{"formula": "GeSi2N4", "sg": "Cc", "case": "neutral N interstitial, 28-atom cell, from the pure elements", "xc": "SCAN", "remark": "doubtful: it includes the strain energy of another functional's geometry", "formation enthalpy [eV]": 4.02}
{"formula": "Heusler VNi2Sn", "xc": "AM05", "magnetic moment per atom [μB/atom]": 0.15}
{"formula": "InBP2", "sg": "R3m", "case": "(11-20) surface, 7.3 Å film", "xc": "GGA-PBEsol", "IP [eV]": 5.04}
{"formula": "NbMoSe4 (niobium molybdenum selenide)", "sg": "P-6m2", "case": "neutral Nb self-interstitial, cell size N_atoms = 24", "xc": "r²SCAN+D3(BJ)", "remark": "doubtful", "density of states N(E) averaged over approximately EF ± 0.4 eV [states/eV per atom]": 0.310}
{"formula": "HgMnO3", "sg": "Pm-3m", "case": "Ag substituting for Hg, 12.5% Ag", "xc": "GGA-PBEsol", "total magnetization of the cell [μ_B]": 23.04, "largest local spin magnetic moment μ_spin [μ_B]": 2.614}
{"formula": "EuPbTe2 (europium lead telluride)", "sg": "R-3m", "case": "neutral Pb antisite on the Eu site, 28-atom supercell, referenced to the pure elements", "xc": "SevenNet-0 (machine-learned potential)", "formation enthalpy [eV]": 2.51}
{"formula": "Y2O3 (yttrium oxide)", "sg": "R-3c", "case": "(0001) surface plane, 12.7 Å thick", "xc": "GGA-PBE", "specific surface energy [J m⁻²]": 1.36, "lab value": "Y2O3 (cubic, Ia-3): mean surface energy = 1.66 J/m² (surface enthalpy)"}
{"formula": "Ta2Si", "sg": "I4/mcm", "xc": "GGA-PBE", "density of states N(E) averaged over approximately EF ± 0.2 eV [states/eV per atom]": 0.565}
{"formula": "Sb4Se3Te3", "case": "two-dimensional structure", "xc": "HSEsol", "remark": "doubtful", "electron affinity [eV]": 4.41}
{"formula": "YIrCoSi2 (yttrium iridium cobalt silicide)", "sg": "I-4m2", "case": "(100) surface plane, 9.9 Å thick", "xc": "GGA-PBE", "mean distance to the closest neighbouring atom [Å]": 2.453, "film thickness (nucleus to nucleus) [Å]": 8.264, "minimum atomic pair distance r_min [Å]": 2.273}
{"formula": "La2YScO6 (lanthanum yttrium scandium oxide)", "sg": "Cm", "case": "(010) surface plane, 5.6 Å thick", "xc": "HSE", "calculated electronic band gap [eV]": 3.55}
{"formula": "Sn3GeO4", "sg": "P21", "xc": "rev-vdW-DF2", "volume per atom [Å³ per atom]": 18.2}
{"formula": "monoclinic LaTaO4", "case": "Mo replacing Ta, 1/4 substitution", "xc": "HSE06@PBE", "calculated largest Eg near the Fermi energy [eV]": 2.573, "calculated HOMO-LUMO gap [eV]": 1.605, "total magnetization of the cell [μ_B]": 1, "largest local spin magnetic moment μ_spin [μ_B]": 0.737}
{"formula": "Ti2Pd3", "sg": "Cmcm", "case": "(001) surface, 6.9 Å film", "xc": "GGA-PBE", "WF [eV]": 4.29}
{"formula": "CuFeI4", "sg": "P2/m", "xc": "DFT-LDA", "density of states N(E) averaged over approximately EF ± 0.2 eV [states/eV per atom]": 1.057, "DOS spin polarization near EF [%]": -29.53, "largest local spin magnetic moment μ_spin [μ_B]": 3.453}
{"formula": "TiPtSi (titanium platinum silicide)", "sg": "Pnma", "case": "(001) surface plane, 3.7 Å thick", "xc": "PET-OMat-S (machine-learned potential)", "specific surface energy [J m⁻²]": 1.96}
{"formula": "PdNiSeTe", "sg": "P3m1", "case": "(11-20) surface, 4.0 Å film", "xc": "DFT-LDA", "remark": "doubtful: it includes the strain energy of another functional's geometry", "specific surface energy [J m⁻²]": 0.55}
{"formula": "CuInTe2", "sg": "P-4m2", "case": "sheet, 1 layer", "xc": "PBEsol+D3(BJ)", "electron affinity [eV]": 3.62}
{"formula": "Li9Al4 intermetallic", "sg": "P-1", "case": "Si replacing Al (site 2 of 2), 1/8 substitution", "xc": "GGA-PBEsol", "density of states N(E) averaged over approximately EF ± 0.4 eV [states/eV per atom]": 0.242}
{"formula": "β-Si3N4", "case": "neutral O in an interstitial position, cell size N_atoms = 28", "xc": "HSE06@PBE", "calculated largest Eg near the Fermi energy [eV]": 5.340, "calculated HOMO-LUMO gap [eV]": 5.340, "lab value": "undoped Si3N4 (amorphous): band gap = 5.0 eV (approximate value)"}
{"formula": "Cs4I3Br", "sg": "Pm-3m", "xc": "GGA-PBEsol", "calculated electronic band gap [eV]": 3.96}
{"formula": "HfZrC2", "sg": "R-3m", "case": "F substituting for C, 1 in 14", "xc": "r²SCAN", "density of states N(E) averaged over approximately EF ± 0.4 eV [states/eV per atom]": 0.177}
{"formula": "In2PSb", "sg": "P3m1", "case": "(11-20) surface, 6.6 Å film", "xc": "GGA-PBE", "IP [eV]": 5.00}
{"formula": "Zn3HgS4 (zinc mercury sulfide)", "sg": "P-43m", "xc": "PBE+D3", "ΔEf [eV atom⁻¹]": -0.72}
{"formula": "CaBi2", "sg": "Cmcm", "case": "(001) surface, 11.3 Å film", "xc": "GGA-PBEsol", "WF [eV]": 3.83}
{"formula": "YSc4N5 (yttrium scandium nitride)", "sg": "C2/m", "case": "(100) surface plane, 14.1 Å thick", "xc": "GGA-PBE", "mean distance to the closest neighbouring atom [Å]": 2.156, "film thickness (nucleus to nucleus) [Å]": 12.61, "minimum atomic pair distance r_min [Å]": 2.016}
{"formula": "Al2CoCu intermetallic", "sg": "P4/mmm", "case": "(110) surface plane, 6.0 Å thick", "xc": "GGA-PBEsol", "WF [eV]": 4.79}
{"formula": "Zr2CN", "sg": "P-3m1", "case": "(10-10) surface, 5.6 Å film", "xc": "GGA-PBE", "mean distance to the closest neighbouring atom [Å]": 2.225, "film thickness (nucleus to nucleus) [Å]": 4.172, "minimum atomic pair distance r_min [Å]": 2.197}
{"formula": "rutile TiO2", "sg": "P42/mnm", "case": "neutral H in an interstitial position, 24-atom host supercell, O-rich regime", "xc": "GGA-PBEsol", "formation enthalpy [eV]": 0.15}
{"formula": "Mg3Zn2O5 (magnesium zinc oxide)", "sg": "C2/m", "case": "(100) surface plane, 17.3 Å thick", "xc": "PBE+U", "remark": "doubtful: it includes the strain energy of another functional's geometry", "specific surface energy [J m⁻²]": 2.55}
{"formula": "BN", "case": "two-dimensional structure", "xc": "HSE06@PBE", "calculated largest Eg near the Fermi energy [eV]": 5.654, "calculated HOMO-LUMO gap [eV]": 5.654}
{"formula": "Bi2Sb2Se3TeS2", "sg": "Pm", "case": "sheet, 2 layers", "xc": "PBE+D3(BJ)", "remark": "doubtful", "IP [eV]": 5.38}